DFT results

Within PW91, a neutral tin-site vacancy in a sheet of ZrSnSe₄ (36-atom cell, chemical potentials of the pure elements) (remark: doubtful: it includes the strain energy of another functional's geometry) is found to have a formation energy of 2.89 eV.

A neutral indium-on-yttrium antisite defect (site 4 of 4) in trigonal Y₄InAlN₆ (P3m1) (36-atom cell, chemical potentials of the pure elements) was studied in DFT-PBEsol, where its formation energy equals 3.91 eV.

A neutral H interstitial in α-TeO2 (P41212) (24-atom cell, O-rich) was studied in revPBE+D3(BJ) (remark: doubtful: it includes the strain energy of another functional's geometry), where its formation energy equals 0.74 eV.

Within MACE-MPA-0 (machine-learned potential), a neutral lithium interstitial in monoclinic Ge₂SiN₄ (Cc) (28-atom cell, chemical potentials of the pure elements) is found to have a formation energy of 1.07 eV.

A neutral lithium interstitial in trigonal SrMg₂FeH₈ (P3̄m1) (36-atom cell, chemical potentials of the pure elements) was studied in DFT (LDA) (remark: doubtful: it includes the strain energy of another functional's geometry), where its formation energy equals 0.34 eV.

A neutral oxygen-site vacancy in α-PbO2-type GeO₂ (24-atom simulation cell, Ge-rich chemical potentials) was studied in PET-OMAD-S (machine-learned potential), where its formation energy equals 1.88 eV.

Within PBE+D3(BJ), a neutral Ga vacancy (site 1 of 4) in Ga4SeS3 (P3m1) (32-atom cell, from the pure elements) is found to have a formation energy of 2.67 eV.

Within SevenNet-0 (machine-learned potential), a neutral germanium-site vacancy (site 7 of 9) in rhombohedral SnGe₉ (R3m) (30-atom simulation cell, Sn-rich chemical potentials) is found to have a formation energy of 1.14 eV.

A neutral C-on-Si antisite (site 2 of 2) in SnSi2C3 (P3m1) (24-atom cell, from the pure elements) was studied in DFT-PBE, where its formation energy equals 4.74 eV.

A neutral S vacancy (site 2 of 2) in InGa2AlS6 (R3) (30-atom cell, from the pure elements) was studied in DFT (LDA), where its formation energy equals 2.46 eV.

Within DFT-PBEsol, a neutral Ni-on-As antisite (site 3 of 4) in Co3Ni3P2As4 (Cm) (24-atom cell, from the pure elements) is found to have a formation energy of 1.67 eV.

Within PET-OMAD-S (machine-learned potential), a neutral Sb-on-Sc antisite in ScGe2SbTe5 (P3m1) (36-atom cell, from the pure elements) (remark: doubtful: it includes the strain energy of another functional's geometry) is found to have a formation energy of 2.57 eV.

Within rVV10, a neutral germanium-site vacancy (site 2 of 4) in monoclinic Sn₂Ge₂SSe₃ (Pm) (32-atom cell, chemical potentials of the pure elements) is found to have a formation energy of 1.61 eV.

A neutral carbon-site vacancy (site 2 of 2) in hexagonal TaC (P6₃mc) (32-atom simulation cell, Ta-rich chemical potentials) was studied in PET-OMat-S (machine-learned potential), where its formation energy equals 0.93 eV.

A neutral indium-on-calcium antisite defect (12-fold site) in tetragonal CaIn (I4/mmm) (32-atom simulation cell, In-rich chemical potentials) was studied in DFT-PBEsol, where its formation energy equals 0.05 eV.

Experiment gives Te (P3121) a vacancy formation energy of 0.8 eV (single crystal, approximate, from quenched-in acceptor concentration attributed to vacancies, quenching). Within DFT-r2SCAN, a neutral Te vacancy in trigonal Te (P3121) (27-atom cell, from the pure elements) (remark: doubtful: it includes the strain energy of another functional's geometry) is found to have a formation energy of 0.44 eV.